Computed values

With HSE06 hybrid DFT, we obtain for a neutral O interstitial in BaNiSe2O8 (R-3) (36-atom cell) a largest shift of a host atom of 0.620 Å.

With DFT (PBEsol), we obtain for a neutral La interstitial in LaCr4Se8 (R-3m) (26-atom cell) a largest shift of a host atom of 0.100 Å.

Calculations on a neutral vacant S site (Va_S) (4-fold site) in CdNaSbS3 (C2/c, monoclinic) (24 atoms per supercell) with r2SCAN meta-GGA yield a largest shift of a host atom of 0.659 Å.

With r2SCAN meta-GGA, we obtain for a neutral Ag interstitial in RuAgF6 (R-3) (32-atom cell) a largest shift of a host atom of 0.581 Å.

With r2SCAN meta-GGA, we obtain for a neutral Au-on-Sb antisite (next to 2 Co) in Co3AuSb12 (R-3) (32-atom cell) a largest shift of a host atom of 0.253 Å.

With r2SCAN meta-GGA, we obtain for neutral interstitial Lu (Lu_i) in Pt2LuSi2 (P4/nmm, tetragonal) (30 atoms per supercell) a largest shift of a host atom of 2.465 Å.

Calculations on a neutral O interstitial (O_i) in Ga5N4As (R3m, rhombohedral) (30 atoms per supercell) with r2SCAN meta-GGA yield a largest shift of a host atom of 1.217 Å.

With r2SCAN meta-GGA, we obtain for a neutral H interstitial in PtZn3 (Pm-3m) (32-atom cell) a largest shift of a host atom of 0.074 Å.

With r2SCAN meta-GGA, we obtain for a neutral K vacancy in K2Li2HfSe4 (C2/m) (27-atom cell) a largest shift of a host atom of 0.191 Å.

With r2SCAN meta-GGA, we obtain for a neutral He interstitial in Ta4NiAl (P4/mcc) (24-atom cell) a largest shift of a host atom of 0.184 Å.

Calculations on a neutral vacant F site (Va_F) in SnSrF6 (P312, trigonal) (24 atoms per supercell) with r2SCAN meta-GGA yield a largest shift of a host atom of 0.273 Å.

Calculations on a neutral N interstitial (N_i) in In2Pd9Y (P4/mmm, tetragonal) (24 atoms per supercell) with r2SCAN meta-GGA yield a largest shift of a host atom of 0.116 Å.

Calculations on a neutral Cu interstitial (Cu_i) in AlIn4PSb4 (Cm, monoclinic) (30 atoms per supercell) with r2SCAN meta-GGA yield a largest shift of a host atom of 0.126 Å.

Calculations on a neutral P vacancy in CaAg4P2 (Cmmm) (35-atom cell) with DFT (PBEsol) yield a largest shift of a host atom of 0.327 Å.

With r2SCAN meta-GGA, we obtain for a neutral Li interstitial (Li_i) in Al3N2As (P3m1, trigonal) (36 atoms per supercell) a largest shift of a host atom of 1.355 Å.

With r2SCAN meta-GGA, we obtain for neutral interstitial C (C_i) in Al2TaHf3C2 (P3m1, trigonal) (32 atoms per supercell) a largest shift of a host atom of 0.147 Å.